DFT results

zinc-blende InP (F-43m) by GGA-PBE => density 4.563 g/cm³, mean distance to the nearest neighbour 2.583 Å, lattice constant a 5.965 Å, mean distance from the In site to its 4 nearest neighbours 2.583 Å; vs measured: density = 4.79 g/cm³ (300 K), a = 5.869 Å (cubic)
tetragonal Nb<sub>5</sub>Ge<sub>3</sub> by GGA-PBEsol => density 8.692 g/cm³, mean distance to the nearest neighbour 2.644 Å, lattice constant a 10.12 Å, lattice constant c 5.097 Å, mean distance from the Nb site to its first shell of neighbours 2.863 Å; vs measured: density = 8.55 g/cm³ (W5Si3 type, X-ray density), a = 10.148, c = 5.152 Å (α, Mo5Si3 type)
trigonal PbSiGe<sub>2</sub> (P3m1) by GGA-PBEsol => density 6.096 g/cm³, mean distance to the nearest neighbour 2.502 Å, lattice constant a 4.146 Å, lattice constant c 13.93 Å, mean distance from the Pb site to its 4 nearest neighbours 2.655 Å
tetragonal LaMgBiSb (P4/nmm) by GGA-PBE => density 7.002 g/cm³, mean distance to the nearest neighbour 3.147 Å, lattice constant a 4.567 Å, lattice constant c 11.23 Å, mean distance from the Mg site to its 12 nearest neighbours 3.336 Å
monoclinic YLuSc<sub>8</sub>Ga<sub>2</sub>N<sub>12</sub> (C2/m) by r²SCAN => density 5.556 g/cm³, mean distance to the nearest neighbour 2.222 Å, lattice constant a 9.087 Å, lattice constant b 9.080 Å, lattice constant c 7.118 Å, β of the conventional cell 108.6 °
gray tin (Sn), biaxially strained by -0.5% in the (001) plane by GGA-PBEsol => density 5.710 g/cm³, mean distance to the nearest neighbour 2.820 Å, shortest distance from Sn to its first shell of neighbours 2.820 Å, longest distance from Sn to its first shell of neighbours 2.820 Å, strain normal to the (001) plane 0.523 %; vs measured: unstrained Sn (α, Fd-3m): density = 5.8 g/cm³ (293 K)
rhombohedral BaSnPCl (R3m) by GGA-PBEsol => density 4.336 g/cm³, mean distance to the nearest neighbour 2.912 Å, lattice constant a 4.250 Å, lattice constant c 23.68 Å, mean distance from the Sn site to its 6 nearest neighbours 3.248 Å
orthorhombic ordered In<sub>0.2</sub>Ga<sub>0.8</sub>Sb (Imm2) by GGA-PBE => density 5.325 g/cm³, mean distance to the nearest neighbour 2.707 Å, lattice constant a 4.457 Å, lattice constant b 22.28 Å, lattice constant c 6.295 Å, mean distance from the Sb site to its 4 nearest neighbours 2.730 Å